According to PBEsol, a single Sb atom adsorbed on Ti(0001) (no reaction with the surface) (remark: the same calculation in r2SCAN+rVV10 missed its lab check; the program warned about an electronic state; the slab's magnetism may be an artefact) has an adatom binding energy Eb, free-atom reference (positive = bound) of 4.84 eV.

At the PBEsol level, a single Rh adatom on bare tetragonal W2N(001), of the β-Mo2N type (including any reaction with the surface) (remark: the same calculation in r2SCAN+rVV10 missed its lab check; it reacts with the surface, and a lower structure may well be missing; the surface is metastable, as it has a lower form) shows an adatom binding energy Eb, free-atom reference (positive = bound) of 6.79 eV.

According to RPBE, a single Mo atom adsorbed on Cu(111) (no reaction with the surface) (remark: the same calculation in r2SCAN+rVV10 missed its lab check) has an adatom binding energy Eb, free-atom reference (positive = bound) of 2.03 eV.

According to PBEsol, one Al atom on the otherwise adsorbate-free, distorted (100) surface of cubic TaN (no reaction with the surface) (remark: the same calculation in r2SCAN+rVV10 missed its lab check; a soft, vacancy-free slab, unlike the real crystal) has an adatom binding energy Eb, free-atom reference (positive = bound) of 3.36 eV.

At the r2SCAN+rVV10 level, a single Au adatom on α-cristobalite SiO2(101) with 4.9 single silanols per nm² (unreacted with the surface) (remark: this method missed its lab check) shows an adatom binding energy Eb, free-atom reference (positive = bound) of 0.55 eV.

According to r2SCAN+rVV10, a single Ag adatom on bare NiSi(010), in the setting Pnma, whose b is the shortest axis (including any reaction with the surface) (remark: this method missed its lab check; it reacts with the surface, and a lower structure may well be missing; the thin slab distorts; the surface is metastable, as it has a lower form) has an adatom binding energy Eb, free-atom reference (positive = bound) of 3.11 eV.

According to HSE06+D3(BJ)//r2SCAN+rVV10, a single Rh adatom on monolayer MoS2 (no reaction with the surface) (remark: the same calculation in r2SCAN+rVV10 missed its lab check) has an adatom binding energy Eb, free-atom reference (positive = bound) of 2.72 eV.

At the rev-vdW-DF2 level, a lone Ag ad-atom directly on GaAs(110), with no layer in between (no reaction with the surface) (remark: the same calculation in r2SCAN+rVV10 missed its lab check) shows an adatom binding energy Eb, free-atom reference (positive = bound) of 1.62 eV.

According to rev-vdW-DF2, Co/Ge(100)-p(2×2) (single adatom, clean surface with buckled dimers) (surface reactions not excluded) (remark: the same calculation in r2SCAN+rVV10 missed its lab check; an atom lies within the surface; it reacts with the surface, and a lower structure may well be missing) has an adatom binding energy Eb, free-atom reference (positive = bound) of 4.17 eV.

According to rev-vdW-DF2, a lone In ad-atom directly on GaN(10-10), with no layer in between (no reaction with the surface) (remark: the same calculation in r2SCAN+rVV10 missed its lab check) has an adatom binding energy Eb, free-atom reference (positive = bound) of 2.15 eV.

At the r2SCAN+rVV10 level, a single Al adatom on monolayer h-BN (no reaction with the surface) (remark: this method missed its lab check) shows an adatom binding energy Eb, free-atom reference (positive = bound) of 0.30 eV.

At the r2SCAN+rVV10 level, a single W adatom on bare MgO(100) (unreacted with the surface) (remark: this method missed its lab check) shows an adatom binding energy Eb, free-atom reference (positive = bound) of 1.38 eV.

According to RPBE, a lone Ag ad-atom directly on TiN(100), with no layer in between (no reaction with the surface) (remark: the same calculation in r2SCAN+rVV10 missed its lab check) has an adatom binding energy Eb, free-atom reference (positive = bound) of 0.96 eV.

According to HSE06+D3(BJ)//r2SCAN+rVV10, a single In_ad on Si(111) with all top-layer Si atoms singly H-terminated (no reaction with the surface) (remark: the same calculation in r2SCAN+rVV10 missed its lab check; the program warned about an electronic state) has an adatom binding energy Eb, free-atom reference (positive = bound) of 0.97 eV.

At the r2SCAN+rVV10 level, a single Ru adatom on bare rutile TiO2(110) (unreacted with the surface) (remark: this method missed its lab check; depends on the slab's thickness) shows an adatom binding energy Eb, free-atom reference (positive = bound) of 2.50 eV.

According to RPBE, a single Co atom adsorbed on Al(111) (no reaction with the surface) (remark: the same calculation in r2SCAN+rVV10 missed its lab check) has an adatom binding energy Eb, free-atom reference (positive = bound) of 3.13 eV.

At the HSE06+D3(BJ)//r2SCAN+rVV10 level, the W adatom on single-layer 1T-HfS2 (no reaction with the surface) (remark: the same calculation in r2SCAN+rVV10 missed its lab check) shows an adatom binding energy Eb, free-atom reference (positive = bound) of 4.48 eV.

At the r2SCAN+rVV10 level, a single Mo adatom on β-Si3N4(0001) with 6.0 Si-H and 6.0 NH per nm² (surface reactions not excluded) (remark: this method missed its lab check; it reacts with the surface, and a lower structure may well be missing) shows an adatom binding energy Eb, free-atom reference (positive = bound) of 0.89 eV.

According to PBEsol, a lone Pt ad-atom directly on TaC(100), with no layer in between (no reaction with the surface) (remark: the same calculation in r2SCAN+rVV10 missed its lab check; the program warned about an electronic state) has an adatom binding energy Eb, free-atom reference (positive = bound) of 5.40 eV.

At the HSE06+D3(BJ)//r2SCAN+rVV10 level, a lone Ti ad-atom directly on InP(110), with no layer in between (surface reactions not excluded) (remark: the same calculation in r2SCAN+rVV10 missed its lab check; it reacts with the surface, and a lower structure may well be missing) shows an adatom binding energy Eb, free-atom reference (positive = bound) of 4.21 eV.

At the PBEsol level, a single Cu atom adsorbed on Rh(111) (no reaction with the surface) (remark: the same calculation in r2SCAN+rVV10 missed its lab check) shows an adatom binding energy Eb, free-atom reference (positive = bound) of 3.43 eV.

At the r2SCAN+rVV10 level, a single zinc atom supported on bare α-Al2O3(0001) (no reaction with the surface) (remark: this method missed its lab check) shows an adatom binding energy Eb, free-atom reference (positive = bound) of 0.38 eV.

At the r2SCAN+rVV10 level, Mo/graphene (single adatom) (no reaction with the surface) (remark: this method missed its lab check) shows an adatom binding energy Eb, free-atom reference (positive = bound) of 0.29 eV.

According to PBEsol, a single In adatom on Ta(110) (unreacted with the surface) (remark: the same calculation in r2SCAN+rVV10 missed its lab check) has an adatom binding energy Eb, free-atom reference (positive = bound) of 3.09 eV.

At the r2SCAN+rVV10 level, a single Cu adatom on monolayer WS2 (unreacted with the surface) (remark: this method missed its lab check) shows an adatom binding energy Eb, free-atom reference (positive = bound) of 1.45 eV.

At the RPBE level, an isolated Ir atom on Ru(0001) precovered with 1 ML of fcc-site H (surface reactions not excluded) (remark: the same calculation in r2SCAN+rVV10 missed its lab check; it reacts with the surface, and a lower structure may well be missing) shows an adatom binding energy Eb, free-atom reference (positive = bound) of 4.99 eV.

According to PBEsol, a lone Ir ad-atom directly on IrO2(110), with no layer in between (no reaction with the surface) (remark: the same calculation in r2SCAN+rVV10 missed its lab check; may include a change of the surface itself; the thin slab distorts) has an adatom binding energy Eb, free-atom reference (positive = bound) of 4.73 eV.

At the RPBE level, a single In adatom on W(110) (unreacted with the surface) (remark: the same calculation in r2SCAN+rVV10 missed its lab check) shows an adatom binding energy Eb, free-atom reference (positive = bound) of 2.55 eV.

At the PBEsol level, a single Ir adatom on bare Si0.5Ge0.5(100), with buckled dimers (p(2×2)) (including any reaction with the surface) (remark: the same calculation in r2SCAN+rVV10 missed its lab check; an atom lies within the surface; it reacts with the surface, and a lower structure may well be missing) shows an adatom binding energy Eb, free-atom reference (positive = bound) of 7.39 eV.

At the HSE06+D3(BJ)//r2SCAN+rVV10 level, a single Pt adatom on monolayer 1T-SnS2 (including any reaction with the surface) (remark: the same calculation in r2SCAN+rVV10 missed its lab check; it reacts with the surface, and a lower structure may well be missing) shows an adatom binding energy Eb, free-atom reference (positive = bound) of 4.72 eV.

At the PBEsol level, a lone Ag ad-atom directly on AlN(10-10), with no layer in between (no reaction with the surface) (remark: the same calculation in r2SCAN+rVV10 missed its lab check) shows an adatom binding energy Eb, free-atom reference (positive = bound) of 1.58 eV.

At the r2SCAN+rVV10 level, a single Pt adatom on Ag(111) (unreacted with the surface) (remark: this method missed its lab check) shows an adatom binding energy Eb, free-atom reference (positive = bound) of 4.04 eV.